monoclinic AuFeV₂O₇ (gold iron vanadium oxide) in C2 (+0.5% (001) biaxial strain) was studied in PET-OMat-S (machine-learned potential), where its atomic volume equals 13.6 Å^3/atom.
Within PBE+rVV10L, trigonal IrOTe in P3m1 is found to have an atomic volume of 17.0 Å^3/atom.